[r2SCANh, of the electrons alone, at long wavelengths] SrGa2As2O (space group No. 160): birefringence = 0.538, refractive index n = 2.782
[r2SCAN, of the electrons alone, at long wavelengths] ordered W0.75Mo0.25Se2 (space group No. 187): birefringence = 1.310, refractive index n = 3.465
[r2SCAN, of the electrons alone, at long wavelengths] V3SbO10 (space group No. 85): birefringence = 0.273, refractive index n = 2.513
[HSE06, on the structure from r2SCAN+U, of the electrons alone, at long wavelengths] NbWO5 (space group No. 85): birefringence = 0.487, refractive index n = 2.340
[r2SCAN, of the electrons alone, at long wavelengths] Sr2HfSi2O8 (space group No. 166): birefringence = 0.010, refractive index n = 1.909
[r2SCANh, of the electrons alone, at long wavelengths] CaIn2O4 (space group No. 227): birefringence = 0.000, refractive index n = 1.882
[r2SCAN, of the electrons alone, at long wavelengths] BaNb2O6 (space group No. 160): birefringence = 0.100, refractive index n = 2.243
[r2SCANh, of the electrons alone, at long wavelengths] AlRe3O12 (space group No. 146): birefringence = 0.031, refractive index n = 1.574